{"compound": "AlBa2Sn4Zn3", "space_group": "No. 115", "method": "r²SCAN", "Ba 5p orbital occupancy per atom": 6.0, "normalized first moment of the occupied Ba 5p projected density of states about EF [eV]": -14.16, "Zn 3d orbital occupancy per atom": 10, "normalized first moment of the occupied Zn 3d projected density of states about EF [eV]": -7.75, "Al 3p orbital occupancy per atom": 2.2, "normalized first moment of the occupied Al 3p projected density of states about EF [eV]": -4.10}
{"compound": "CaGaIO6", "space_group": "No. 163", "method": "r²SCAN", "O 2p orbital occupancy per atom": 5.0, "DOS-weighted average of E − E_VBM over occupied O 2p states [eV]": -2.07}
{"compound": "InSi3Y4", "space_group": "No. 25", "method": "r²SCAN", "Si 3p orbital occupancy per atom": 3.0, "normalized first moment of the occupied Si 3p projected density of states about EF [eV]": -2.78}
{"compound": "Al2Na3ScSe6", "space_group": "No. 12", "method": "r²SCAN", "Sc 3d orbital occupancy per atom": 1.5, "Al 3p orbital occupancy per atom": 1.7, "Se 4p orbital occupancy per atom": 4.9, "DOS-weighted average of E − E_VBM over occupied Se 4p states [eV]": -2.02}
{"compound": "La2NNiP", "space_group": "No. 11", "method": "r²SCAN", "La 5d orbital occupancy per atom": 1.8, "normalized first moment of the occupied La 5d projected density of states about EF [eV]": -2.84, "La 4f orbital occupancy per atom": 0.2, "normalized first moment of the occupied La 4f projected density of states about EF [eV]": -2.18, "Ni 3d orbital occupancy per atom": 8.8, "normalized first moment of the occupied Ni 3d projected density of states about EF [eV]": -2.06}
{"compound": "La2Mg3Y", "space_group": "No. 123", "method": "r²SCAN", "La 5d orbital occupancy per atom": 2.8, "normalized first moment of the occupied La 5d projected density of states about EF [eV]": -1.11, "La 4f orbital occupancy per atom": 0.1, "normalized first moment of the occupied La 4f projected density of states about EF [eV]": -0.63, "Y 4d orbital occupancy per atom": 2.4, "normalized first moment of the occupied Y 4d projected density of states about EF [eV]": -1.07}
{"compound": "CsH8N3", "space_group": "No. 20", "method": "r²SCAN+rVV10", "Cs 5p orbital occupancy per atom": 6.0, "DOS-weighted average of E − E_VBM over occupied Cs 5p states [eV]": -7.95, "N 2p orbital occupancy per atom": 4.4, "DOS-weighted average of E − E_VBM over occupied N 2p states [eV]": -4.48, "H 1s orbital occupancy per atom": 0.5, "DOS-weighted average of E − E_VBM over occupied H 1s states [eV]": -6.92}
{"compound": "Os3Re", "space_group": "No. 194", "method": "r²SCAN", "Re 5d orbital occupancy per atom": 5.8, "normalized first moment of the occupied Re 5d projected density of states about EF [eV]": -3.60, "Os 5d orbital occupancy per atom": 6.9, "normalized first moment of the occupied Os 5d projected density of states about EF [eV]": -3.67}
{"compound": "Bi2SbTe3", "space_group": "P-3m1", "method": "r²SCAN+rVV10", "Sb 5p orbital occupancy per atom": 2.7, "Te 5s orbital occupancy per atom": 1.9, "normalized first moment of the occupied Te 5s projected density of states about EF [eV]": -11.57, "Te 5p orbital occupancy per atom": 4.3, "normalized first moment of the occupied Te 5p projected density of states about EF [eV]": -3.09}
{"compound": "Ir2La6PtRu", "space_group": "No. 146", "method": "r²SCAN", "La 5d orbital occupancy per atom": 2.0, "normalized first moment of the occupied La 5d projected density of states about EF [eV]": -2.20, "La 4f orbital occupancy per atom": 0.2, "normalized first moment of the occupied La 4f projected density of states about EF [eV]": -2.06, "Ru 4d orbital occupancy per atom": 7.5, "normalized first moment of the occupied Ru 4d projected density of states about EF [eV]": -1.79}
{"compound": "InMgPd2", "space_group": "No. 123", "method": "r²SCAN", "Pd 4d orbital occupancy per atom": 9.5, "normalized first moment of the occupied Pd 4d projected density of states about EF [eV]": -3.26, "In 5s orbital occupancy per atom": 1.1, "normalized first moment of the occupied In 5s projected density of states about EF [eV]": -6.63, "In 5p orbital occupancy per atom": 2.5, "normalized first moment of the occupied In 5p projected density of states about EF [eV]": -3.45}
{"compound": "IrPtSn2", "space_group": "No. 51", "method": "r²SCAN", "Pt 5d orbital occupancy per atom": 9.0, "normalized first moment of the occupied Pt 5d projected density of states about EF [eV]": -3.70, "Ir 5d orbital occupancy per atom": 8.2, "normalized first moment of the occupied Ir 5d projected density of states about EF [eV]": -2.72, "Sn 5s orbital occupancy per atom": 1.4, "normalized first moment of the occupied Sn 5s projected density of states about EF [eV]": -7.82}
{"compound": "TaAl2", "space_group": "Cmcm", "method": "r²SCAN", "Ta 5d orbital occupancy per atom": 4.3, "normalized first moment of the occupied Ta 5d projected density of states about EF [eV]": -2.29, "Al 3p orbital occupancy per atom": 2.2, "normalized first moment of the occupied Al 3p projected density of states about EF [eV]": -3.68}
{"compound": "Al4CaIr2Rh", "space_group": "No. 166", "method": "r²SCAN", "Rh 4d orbital occupancy per atom": 8.5, "normalized first moment of the occupied Rh 4d projected density of states about EF [eV]": -3.63, "Ir 5d orbital occupancy per atom": 8.3, "normalized first moment of the occupied Ir 5d projected density of states about EF [eV]": -3.23, "Al 3p orbital occupancy per atom": 2.2, "normalized first moment of the occupied Al 3p projected density of states about EF [eV]": -3.97}
{"compound": "Cl2Cu2O5Te2", "space_group": "No. 81", "method": "r²SCAN+U", "Cl 3p orbital occupancy per atom": 5.6, "DOS-weighted average of E − E_VBM over occupied Cl 3p states [eV]": -1.38, "O 2p orbital occupancy per atom": 5.0, "DOS-weighted average of E − E_VBM over occupied O 2p states [eV]": -3.27}
{"compound": "ScTiSnC", "space_group": "P-3m1", "method": "r²SCAN", "Sc 3d orbital occupancy per atom": 1.8, "normalized first moment of the occupied Sc 3d projected density of states about EF [eV]": -2.39, "Ti 3d orbital occupancy per atom": 2.8, "normalized first moment of the occupied Ti 3d projected density of states about EF [eV]": -2.47, "Sn 5s orbital occupancy per atom": 1.5, "normalized first moment of the occupied Sn 5s projected density of states about EF [eV]": -7.44}
{"compound": "RbTlGeOSe2", "space_group": "C2/m", "method": "r²SCAN+rVV10", "Ge 4s orbital occupancy per atom": 1.0, "DOS-weighted average of E − E_VBM over occupied Ge 4s states [eV]": -8.89, "Ge 4p orbital occupancy per atom": 1.3, "DOS-weighted average of E − E_VBM over occupied Ge 4p states [eV]": -4.26, "O 2p orbital occupancy per atom": 5.0, "DOS-weighted average of E − E_VBM over occupied O 2p states [eV]": -4.00}
{"compound": "Mn2NiSi", "space_group": "No. 119", "method": "r²SCAN", "Mn 3d orbital occupancy per atom": 5.7, "normalized first moment of the occupied Mn 3d projected density of states about EF [eV]": -3.25, "Ni 3d orbital occupancy per atom": 8.9, "normalized first moment of the occupied Ni 3d projected density of states about EF [eV]": -2.41, "Si 3p orbital occupancy per atom": 3.4, "normalized first moment of the occupied Si 3p projected density of states about EF [eV]": -4.54}
{"compound": "C3H14N2O11S2U", "space_group": "P-1", "method": "r²SCAN+rVV10", "N 2p orbital occupancy per atom": 4.0, "DOS-weighted average of E − E_VBM over occupied N 2p states [eV]": -6.79, "H 1s orbital occupancy per atom": 0.6, "DOS-weighted average of E − E_VBM over occupied H 1s states [eV]": -5.68, "U 6d orbital occupancy per atom": 1.7, "DOS-weighted average of E − E_VBM over occupied U 6d states [eV]": -3.57}
{"compound": "AlIr2O12Sr6", "space_group": "No. 12", "method": "r²SCAN", "Al 3p orbital occupancy per atom": 0.6, "normalized first moment of the occupied Al 3p projected density of states about EF [eV]": -5.24, "Ir 5d orbital occupancy per atom": 6.5, "normalized first moment of the occupied Ir 5d projected density of states about EF [eV]": -4.50, "O 2p orbital occupancy per atom": 5.2, "normalized first moment of the occupied O 2p projected density of states about EF [eV]": -3.64}
{"compound": "Mo3Ta2", "space_group": "No. 166", "method": "r²SCAN", "Ta 5d orbital occupancy per atom": 3.9, "normalized first moment of the occupied Ta 5d projected density of states about EF [eV]": -2.33, "Mo 4d orbital occupancy per atom": 5.3, "normalized first moment of the occupied Mo 4d projected density of states about EF [eV]": -2.35}
{"compound": "CsF6HRh", "space_group": "No. 2", "method": "r²SCAN", "F 2p orbital occupancy per atom": 5.5, "DOS-weighted average of E − E_VBM over occupied F 2p states [eV]": -3.75}
{"compound": "Cs2Nd2S6U", "space_group": "No. 12", "method": "r²SCAN+rVV10", "Cs 5p orbital occupancy per atom": 6.0, "DOS-weighted average of E − E_VBM over occupied Cs 5p states [eV]": -8.89, "Nd 5d orbital occupancy per atom": 1.8, "U 6d orbital occupancy per atom": 2.3, "U 5f orbital occupancy per atom": 2.9, "DOS-weighted average of E − E_VBM over occupied U 5f states [eV]": -0.73}
{"compound": "GdLiPdSn", "space_group": "No. 216", "method": "r²SCAN", "Sn 5s orbital occupancy per atom": 1.3, "DOS-weighted average of E − E_VBM over occupied Sn 5s states [eV]": -7.78, "Sn 5p orbital occupancy per atom": 3.2, "DOS-weighted average of E − E_VBM over occupied Sn 5p states [eV]": -2.48}
{"compound": "Ga6LaMg", "space_group": "No. 25", "method": "r²SCAN", "La 5d orbital occupancy per atom": 2.3, "normalized first moment of the occupied La 5d projected density of states about EF [eV]": -2.49, "La 4f orbital occupancy per atom": 0.2, "normalized first moment of the occupied La 4f projected density of states about EF [eV]": -1.33, "Ga 4s orbital occupancy per atom": 1.2, "normalized first moment of the occupied Ga 4s projected density of states about EF [eV]": -5.83}
{"compound": "AcAl4PtSi2", "space_group": "No. 123", "method": "r²SCAN", "Ac 6d orbital occupancy per atom": 2.4, "normalized first moment of the occupied Ac 6d projected density of states about EF [eV]": -3.96, "Ac 5f orbital occupancy per atom": 0.6, "normalized first moment of the occupied Ac 5f projected density of states about EF [eV]": -3.32, "Pt 5d orbital occupancy per atom": 9.0, "normalized first moment of the occupied Pt 5d projected density of states about EF [eV]": -5.10}
{"compound": "CaCu3(P2O7)2", "space_group": "P21/c", "method": "r²SCAN+U", "Cu 3d orbital occupancy per atom": 9.2, "DOS-weighted average of E − E_VBM over occupied Cu 3d states [eV]": -3.13, "P 3p orbital occupancy per atom": 1.1, "DOS-weighted average of E − E_VBM over occupied P 3p states [eV]": -5.58, "O 2p orbital occupancy per atom": 5.1, "DOS-weighted average of E − E_VBM over occupied O 2p states [eV]": -3.24}
{"compound": "BaCoF6Mg", "space_group": "No. 15", "method": "r²SCAN+U", "Ba 5p orbital occupancy per atom": 6.0, "DOS-weighted average of E − E_VBM over occupied Ba 5p states [eV]": -10.74, "Co 3d orbital occupancy per atom": 7.1, "DOS-weighted average of E − E_VBM over occupied Co 3d states [eV]": -2.12, "F 2p orbital occupancy per atom": 5.8, "DOS-weighted average of E − E_VBM over occupied F 2p states [eV]": -3.76}
{"compound": "CCo2GaMn", "space_group": "No. 123", "method": "r²SCAN", "Mn 3d orbital occupancy per atom": 5.7, "normalized first moment of the occupied Mn 3d projected density of states about EF [eV]": -2.68, "Co 3d orbital occupancy per atom": 7.7, "normalized first moment of the occupied Co 3d projected density of states about EF [eV]": -2.54, "Ga 4s orbital occupancy per atom": 1.3, "normalized first moment of the occupied Ga 4s projected density of states about EF [eV]": -7.55}
{"compound": "C7H6F2", "space_group": "No. 14", "method": "r²SCAN+rVV10", "C 2p orbital occupancy per atom": 2.8, "DOS-weighted average of E − E_VBM over occupied C 2p states [eV]": -4.04, "H 1s orbital occupancy per atom": 0.7, "DOS-weighted average of E − E_VBM over occupied H 1s states [eV]": -4.96, "F 2p orbital occupancy per atom": 5.3, "DOS-weighted average of E − E_VBM over occupied F 2p states [eV]": -4.78}
{"compound": "MoS4Se2Te2W3", "space_group": "No. 156", "method": "r²SCAN+rVV10", "Te 5p orbital occupancy per atom": 4.1, "normalized first moment of the occupied Te 5p projected density of states about EF [eV]": -3.65, "Se 4p orbital occupancy per atom": 4.2, "normalized first moment of the occupied Se 4p projected density of states about EF [eV]": -4.17, "S 3p orbital occupancy per atom": 4.3, "normalized first moment of the occupied S 3p projected density of states about EF [eV]": -4.64}
{"compound": "La11Zn4Al9", "space_group": "Cmmm", "method": "r²SCAN", "Al 3p orbital occupancy per atom": 2.1, "normalized first moment of the occupied Al 3p projected density of states about EF [eV]": -1.66}